DFT results

Zr4MoBeSi2 (I4/mcm) | r²SCAN | volume 18 Å³/atom